Computed values

Q: What does r2SCAN+rVV10 with HSE06 band edges give for the point defect Ni_In in In4As3P (P-43m) (in the growth that favours it most) (remark: further charges may be stable)?
A: The energy of formation for net charge 0 with the electron chemical potential at the VBM is 2.06 eV, the energy of formation for net charge -1 with the electron chemical potential at the VBM is 2.40 eV and the energy of formation for net charge -2 with the electron chemical potential at the VBM is 3.66 eV.

Q: What does r2SCAN with HSE06 band edges give for Pd on Hf's site in HfO2 (Pca21) (in the growth that favours it most)?
A: The energy of formation for net charge +2 with the electron chemical potential at the VBM is 1.01 eV, the energy of formation for net charge +1 with the electron chemical potential at the VBM is 1.23 eV, the energy of formation for net charge 0 with the electron chemical potential at the VBM is 2.05 eV, the energy of formation for net charge -1 with the electron chemical potential at the VBM is 4.17 eV, the energy of formation for net charge -2 with the electron chemical potential at the VBM is 7.09 eV and the energy of formation for net charge -3 with the electron chemical potential at the VBM is 11.00 eV.

Q: What does r2SCAN with HSE06 band edges give for the point defect Ge_i in TiGeO4 (P21/c) (in the growth that favours it most) (remark: further charges may be stable)?
A: The energy of formation for net charge +2 with the electron chemical potential at the VBM is -1.99 eV.

Q: What does r2SCAN with HSE06 band edges give for the point defect Mn_Hf in HfZr3O8 (P1) (in the growth that favours it most)?
A: The energy of formation for net charge +3 with the electron chemical potential at the VBM is -0.23 eV, the energy of formation for net charge +2 with the electron chemical potential at the VBM is -0.07 eV, the energy of formation for net charge +1 with the electron chemical potential at the VBM is 0.27 eV, the energy of formation for net charge 0 with the electron chemical potential at the VBM is 1.18 eV, the energy of formation for net charge -1 with the electron chemical potential at the VBM is 3.52 eV and the energy of formation for net charge -2 with the electron chemical potential at the VBM is 6.59 eV.

Task: estimate the r2SCAN+rVV10 with HSE06 band edges result for the point defect La_Ba in BaTe2F10 (C2/c) (in the growth that favours it most).
Answer: energy of formation for net charge +1 with the electron chemical potential at the VBM -2.30 eV, energy of formation for net charge 0 with the electron chemical potential at the VBM 2.27 eV and energy of formation for net charge -1 with the electron chemical potential at the VBM 6.55 eV

Q: What does r2SCAN with HSE06 band edges give for the point defect Co_Al in kappa-Al2O3 (site 4a at 0.18 0.66 0.01, in the growth that favours it most)?
A: The energy of formation for net charge +1 with the electron chemical potential at the VBM is -1.22 eV and the energy of formation for net charge 0 with the electron chemical potential at the VBM is 0.27 eV.

Task: estimate the r2SCAN with HSE06 band edges result for interstitial Y in Y4Al2O9 (P21/c) (in the growth that favours it most).
Answer: energy of formation for net charge +1 with the electron chemical potential at the VBM 0.20 eV

Task: estimate the r2SCAN with HSE06 band edges result for the point defect Zr_La in delafossite LaCuO2 (in the growth that favours it most).
Answer: energy of formation for net charge +1 with the electron chemical potential at the VBM -0.17 eV

Q: What does r2SCAN with HSE06 band edges give for Ti on Al's site in LiAlSi2O6 (C2/c) (in the growth that favours it most)?
A: The energy of formation for net charge 0 with the electron chemical potential at the VBM is 0.21 eV.

Q: What does r2SCAN with HSE06 band edges give for a substitutional vanadium impurity at the Sb site in Na2Sb4O7 (C2/c) (site 8f at 0.21 0.43 0.28, in the growth that favours it most)?
A: The energy of formation for net charge +1 with the electron chemical potential at the VBM is -0.36 eV, the energy of formation for net charge 0 with the electron chemical potential at the VBM is 2.11 eV and the energy of formation for net charge -1 with the electron chemical potential at the VBM is 5.40 eV.

Q: What does r2SCAN with HSE06 band edges give for Ti on Al's site in CaAlSiO4F (C2/c) (in the growth that favours it most)?
A: The energy of formation for net charge 0 with the electron chemical potential at the VBM is 0.62 eV.

Q: What does r2SCAN with HSE06 band edges give for the point defect Sc_Hf in Ca2Al2Hf2O9 (Pbcn) (in the growth that favours it most)?
A: The energy of formation for net charge 0 with the electron chemical potential at the VBM is 1.23 eV and the energy of formation for net charge -1 with the electron chemical potential at the VBM is 2.75 eV.

Task: estimate the r2SCAN with HSE06 band edges result for F on O's site in BaNb2O6 (Pbam) (site 4g at 0.09 0.35 0, in the growth that favours it most) (remark: further charges may be stable).
Answer: energy of formation for net charge +1 with the electron chemical potential at the VBM -3.30 eV

Task: estimate the r2SCAN with HSE06 band edges result for the point defect La_Ba in BaTaF7 (Pa-3) (site 4b at 0.5 0.5 0.5, in the growth that favours it most) (remark: further charges may be stable).
Answer: energy of formation for net charge +1 with the electron chemical potential at the VBM -5.94 eV

Task: estimate the r2SCAN with HSE06 band edges result for the point defect Mg_Sc in ScGa3N4 (Cm) (in the growth that favours it most) (remark: further charges may be stable).
Answer: energy of formation for net charge +1 with the electron chemical potential at the VBM 1.54 eV and energy of formation for net charge 0 with the electron chemical potential at the VBM 1.01 eV

Q: What does r2SCAN with HSE06 band edges give for the point defect Cl_O in Sc2TeO6 (P42/mnm) (site 4f at 0.29 0.29 0, in the growth that favours it most) (remark: further charges may be stable)?
A: The energy of formation for net charge +1 with the electron chemical potential at the VBM is 0.71 eV.